formula, case, theory, remark, result
free-standing (010) slab of antipolar orthorhombic (Pbca) Hf0.5Zr0.5O2 with 6 cation layers, "indices in the a, b, c = 10.0, 5.2, 5.1 Å setting, Hf/Zr alternating plane by plane, after adsorption of 5 H2O per side per 51 Å² cell", LDA on r2SCAN+rVV10 geometries, not checked against measurements, ΔE vs. bulk m-phase (P21/c) and free H2O at 0 K -158.4 meV per cation; ΔE_bulk of the parent phase relative to the m-phase (P21/c) 26.8 meV per cation
"t-ZrO2 (100) slab in vacuum (P42/nmc, 8 cation layers)", "indexed in a 3.6 × 3.6 × 5.2 Å basis, double-sided H2O adsorption, 4 per side per 37 Å² cell", PBEsol on r2SCAN+rVV10 geometries, not checked against measurements, ΔE vs. bulk m-phase (P21/c) and free H2O at 0 K -82.2 meV per cation; ΔE_bulk of the parent phase relative to the m-phase (P21/c) 78.7 meV per cation
"m-HfO2 (100) slab in vacuum (P21/c, 6 cation layers)", with 1 adsorbed H2O per face in a 27 Å² surface unit cell, PBEsol on r2SCAN+rVV10 geometries, not checked against measurements, ΔE vs. bulk m-phase (P21/c) and free H2O at 0 K 201.2 meV per cation